When the SiH3Cl* → SiH3* + Cl* step on a CoSi(100) slab with Co/Si termination and 3.2 Me-amd per nm² already adsorbed (1.56 nm² cell, Me-amd: N,N'-dimethylacetamidinate) is calculated with harmonic transition-state theory on optB88-vdW//rev-vdW-DF2 (remark: the same calculation in rev-vdW-DF2 missed its lab check on clean surfaces' barriers; the layer has a lower arrangement that the search missed), the log10 of the reactive uptake coefficient at 300 °C, excluding site blocking by the layer is -4.5.
We ran harmonic transition-state theory on r2SCAN+rVV10//rev-vdW-DF2 on the reaction Rh(Me-amd)(CO)2* → Rh(Me-amd)(CO)* + CO* on Rh(111) precovered with 6.4 CH3 per nm² (1.57 nm² cell, Me-amd: N,N'-dimethylacetamidinate) (remark: the same calculation in rev-vdW-DF2 missed its lab check on clean surfaces' barriers; the saddle has no imaginary mode on a rigid slab; any barrier to entering the layer is left out; the slab's lower magnetic state isn't used; may be too fast, as any rise to the separated fragments isn't counted) and found that its log10 of the reactive uptake coefficient at 300 °C, excluding site blocking by the layer is 0.0.
We ran harmonic transition-state theory on RPBE//rev-vdW-DF2 on the reaction Mo(acac)3* → Mo(acac)2* + acac* on Mo(110) precovered with 8.0 CO per nm² (1.75 nm² cell, acac: acetylacetonate) (remark: a lower path may have been missed; any barrier to entering the layer is left out; may be too fast, as any rise to the separated fragments isn't counted) and found that its log10 of the reactive uptake coefficient at 300 °C, excluding site blocking by the layer is -39.8.
We ran harmonic transition-state theory on RPBE//rev-vdW-DF2 on the surface reaction H2(a) → 2 H(a) on ruthenium (10-15) precovered with 2.4 Me-amd per square nanometre (1.69 nm² cell, Me-amd: N,N'-dimethylacetamidinate) (remark: any barrier to entering the layer is left out) and found that its log10 of the reactive uptake coefficient at 300 °C, excluding site blocking by the layer is -6.4.
We ran harmonic transition-state theory on optB88-vdW//rev-vdW-DF2 on the reaction Ti(N(CH3)2)4* → Ti(N(CH3)2)3* + N(CH3)2* on Si-terminated C54-TiSi2(111) precovered with 13.2 H per nm² (1.82 nm² cell) (remark: the same calculation in rev-vdW-DF2 missed its lab check on clean surfaces' barriers; the layer has a lower arrangement that the search missed; the surface itself rearranges; counts from the reactant's rearranged layer; the top may be too high, as its layer is in a higher form than the reactant's; the search may have missed a lower arrangement of the layer; may include a further rebuilding of the surface; any barrier to entering the layer is left out; may be too fast, as any rise to the separated fragments isn't counted) and found that its log10 of the reactive uptake coefficient at 300 °C, excluding site blocking by the layer is -10.3.
We ran harmonic transition-state theory on r2SCAN+rVV10//rev-vdW-DF2 on the reaction SiH3OC(CH3)(CHC(CH3)(O))* → acac* + SiH3* on Ir(100) (acac: acetylacetonate) (remark: the same calculation in rev-vdW-DF2 missed its lab check on barriers; the path may rise further; it probably has a faster way to split; only an estimate, as no saddle converged; a reactant or product has no intact minimum; further bonds break past the saddle) and found that its common logarithm of the reaction probability per molecule striking the surface from the gas at 300 °C is 0.0.
When the SiCl4* → SiCl3* + Cl* step on Ni-terminated δ-Ni2Si(100), indexed with b < a < c, at an O precoverage of 7.6 nm⁻² (slab cell with a surface area of 1.05 nm²) is calculated with harmonic transition-state theory on RPBE//rev-vdW-DF2 (remark: the layer has a lower arrangement that the search missed; the surface itself rearranges; counts from the reactant's rearranged layer; may include a further rebuilding of the surface; any barrier to entering the layer is left out), the log10 of the reactive uptake coefficient at 300 °C, excluding site blocking by the layer is -17.5.
We ran harmonic transition-state theory on r2SCAN+rVV10//rev-vdW-DF2 on the elementary step SiH3Cl* → SiH2Cl* + H* on the Si termination of Mo3Si(110) at 17.0 nm⁻² O precoverage (slab cell with a surface area of 1.35 nm²) (remark: the same calculation in rev-vdW-DF2 missed its lab check on clean surfaces' barriers; the layer has a lower arrangement that the search missed; the surface itself rearranges; counts from the reactant's rearranged layer; the top may be too high, as its layer is in a higher form than the reactant's; the search may have missed a lower arrangement of the layer; may include a further rebuilding of the surface; only an estimate, as no saddle converged) and found that its log10 of the reactive uptake coefficient at 300 °C, excluding site blocking by the layer is -41.9.
When SiH3Cl* ⟶ SiH2Cl* + H* on a 6.3 nm⁻² Cl-precovered, Si-terminated PtSi(011) surface (b < a < c) (slab cell with a surface area of 1.58 nm²) is calculated with harmonic transition-state theory on RPBE//rev-vdW-DF2, the log10 of the reactive uptake coefficient at 300 °C, excluding site blocking by the layer is -18.5.
When the reaction Ni(iPr-amd)2* → Ni(iPr-amd)* + iPr-amd* on Ni/Si-terminated NiSi(111) precovered with 1.3 N(CH3)2 per nm² (1.54 nm² cell, iPr-amd: N,N'-diisopropylacetamidinate) is calculated with harmonic transition-state theory on RPBE//rev-vdW-DF2 (remark: the surface itself rearranges; the layer rearranges into a higher form than its reference, and a lower one may exist; DFT didn't follow the whole path; may be too fast, as any rise to the separated fragments isn't counted), the log10 of the reactive uptake coefficient at 300 °C, excluding site blocking by the layer is -27.7.
When the reaction AlCl3* → AlCl2* + Cl* on Al-terminated θ-CuAl2(001) precovered with 6.8 I per nm² (1.46 nm² cell) is calculated with harmonic transition-state theory on optB88-vdW//rev-vdW-DF2 (remark: the same calculation in rev-vdW-DF2 missed its lab check on clean surfaces' barriers; the saddle has no imaginary mode on a rigid slab; the surface itself rearranges; the layer rearranges into a higher form than its reference, and a lower one may exist; any barrier to entering the layer is left out; may be too fast, as any rise to the separated fragments isn't counted), the log10 of the reactive uptake coefficient at 300 °C, excluding site blocking by the layer is -7.1.
We ran harmonic transition-state theory on RPBE//rev-vdW-DF2 on SiH2Cl2(ads) → SiHCl2(ads) + H(ads) on Si-terminated NbSi2(10-12), CH3-precovered at 7.8 nm⁻² (slab cell with a surface area of 1.53 nm²) (remark: the surface itself rearranges; the layer rearranges into a higher form than its reference, and a lower one may exist; may include a further rebuilding of the surface; the barrier may be far too high, as the top wasn't joined to the reactant; any barrier to entering the layer is left out; no saddle, as the path falls straight to the products) and found that its log10 of the reactive uptake coefficient at 300 °C, excluding site blocking by the layer is -22.3.